DFT results

Formula; Symmetry; Case; Method; Remark; Result; measured
TaPtSe4; P2/m; -; optB86b-vdW; -; electronic density of states near the Fermi level (within about 0.2 eV) 0.555 states/eV per atom; -
AuO2; Fmmm; -; r²SCAN+rVV10; -; "electronic density of states near the Fermi level (within about 0.2 eV) 0.755 states/eV per atom; ⟨vF⟩ 2.533 10⁵ m/s"; -
TaPtS2Se2; C2/m; -; DFT (r2SCAN); -; electronic density of states near the Fermi level (within about 0.2 eV) 0.538 states/eV per atom; -
ZrSnSe4; -; atomically thin sheet, -2.4% in-plane biaxial strain; PW91; -; electronic density of states near the Fermi level (within about 0.2 eV) 0.192 states/eV per atom; -
FeSi-type RhSn; -; [110] axis strained uniaxially by +1%; DFT-LDA; doubtful; electronic density of states near the Fermi level (within about 0.2 eV) 0.235 states/eV per atom; -
VPt2Se4Te2; C2/m; -0.8% uniaxial strain along [010]; PBE+D3(BJ); -; "electronic density of states near the Fermi level (within about 0.2 eV) 0.541 states/eV per atom; spin polarization near the Fermi level 58.55 %; largest local magnetic moment (spin contribution) 1.516 μ_B; total energy per atom referenced to zero strain 0.329 meV per atom; stress along the uniaxial loading direction (positive for tension) -0.645 GPa"; -
ZrTi3Si4; Pm; -1% biaxial strain in the (001) plane; DFT-LDA; -; "electronic density of states near the Fermi level (within about 0.2 eV) 0.302 states/eV per atom; total energy per atom referenced to zero strain 3.257 meV per atom; mean biaxial stress (tension positive) -3.054 GPa"; -
AuBSe2; P3m1; -1.5% biaxial strain in the (0001) plane; PBE+D3(BJ); -; "electronic density of states near the Fermi level (within about 0.2 eV) 0.234 states/eV per atom; total energy per atom referenced to zero strain 6.122 meV per atom; mean biaxial stress (tension positive) -3.613 GPa"; -
Fe2MnPt3Ni2; Cmmm; -; LDA (VWN); -; "electronic density of states near the Fermi level (within about 0.2 eV) 1.042 states/eV per atom; spin polarization near the Fermi level -17.92 %; largest local magnetic moment (spin contribution) 2.986 μ_B"; -
AgZn3; P-6m2; -; PBE+D4; doubtful; "electronic density of states near the Fermi level (within about 0.2 eV) 0.202 states/eV per atom; ⟨vF⟩ 12.35 10⁵ m/s"; -
NbRu; P4/mmm; -; DFT (PBE); -; "electronic density of states near the Fermi level (within about 0.2 eV) 1.216 states/eV per atom; ⟨vF⟩ 4.441 10⁵ m/s"; -
BaSrNb2O6; Fm-3m; biaxially strained by -2.25% in the (001) plane, cell otherwise fixed; DFT (PBE); -; "electronic density of states near the Fermi level (within about 0.2 eV) 0.233 states/eV per atom; total energy per atom referenced to zero strain 20.39 meV per atom; mean biaxial stress (tension positive) -10.99 GPa"; -
delta-NbN; -; -; MS2; -; "electronic density of states near the Fermi level (within about 0.2 eV) 0.432 states/eV per atom; ⟨vF⟩ 8.922 10⁵ m/s"; -
Nb2SSe2Te; P3m1; fixed Mo2SSe2Te cell; LAK; -; electronic density of states near the Fermi level (within about 0.2 eV) 1.213 states/eV per atom; -
PdMn; Pm-3m; fixed NiMn cell; DFT (PBEsol); -; "electronic density of states near the Fermi level (within about 0.2 eV) 0.799 states/eV per atom; ⟨vF⟩ 4.534 10⁵ m/s; spin polarization near the Fermi level -37.29 %; largest local magnetic moment (spin contribution) 3.510 μ_B; orientationally averaged unscreened plasma frequency 7.241 eV; directionally averaged resistivity–mean free path product 5.953 10⁻¹⁶ Ω m²"; unstrained PdMn (P4/mmm): ordered moment = 4.4 μB (for Mn, neutron diffraction)
double perovskite Ba2CaOsO6; -; pressure: 3 GPa; DFT (PBEsol); -; "electronic density of states near the Fermi level (within about 0.2 eV) 0.522 states/eV per atom; spin polarization near the Fermi level 57.51 %; largest local magnetic moment (spin contribution) 0.640 μ_B"; -